crystal & functional & remark & result & experiment \\
\hline
InxGa1−xP (x = 0.5)/GaAs heterojunction on a (001) GaAs substrate & HSE06 + spin-orbit coupling & - & conduction band step from In0.5Ga0.5P to GaAs -0.175 eV; valence band step from GaAs to In0.5Ga0.5P -0.439 eV; computed bandgap of In0.5Ga0.5P 1.92 eV; computed bandgap of GaAs 1.30 eV & the interface of GaAs with Ga0.5In0.5P: conduction band offset = 0.03 eV (Ga0.5In0.5P's edge is the higher, lattice-matched); the interface of In0.5Ga0.5P with GaAs: valence band offset = 0.24 eV (in size, capacitance profiling) \\
Si1−xGex (x = 0.90625)/HgxZn1−xS (x = 0.3125) heterojunction on a (110) Ge substrate & HSE06 + spin-orbit coupling & this method failed a lab check: barrier for electrons & conduction band step from Si0.09375Ge0.90625 to Hg0.3125Zn0.6875S -0.434 eV & - \\
Hg0.5Cd0.5Te/MgTe on CdTe(001) & HSE06 + spin-orbit coupling & - & conduction band step from Hg0.5Cd0.5Te to MgTe 1.61 eV; valence band step from MgTe to Hg0.5Cd0.5Te 0.904 eV; computed bandgap of Hg0.5Cd0.5Te 0.425 eV; computed bandgap of MgTe 2.93 eV & - \\
InAs/In0.25Al0.125Ga0.625As heterojunction on a (001) In0.625Al0.375As substrate & HSE06 + spin-orbit coupling & - & conduction band step from InAs to In0.25Al0.125Ga0.625As 0.337 eV; valence band step from In0.25Al0.125Ga0.625As to InAs 0.0463 eV; computed bandgap of InAs 0.319 eV; computed bandgap of In0.25Al0.125Ga0.625As 0.702 eV & - \\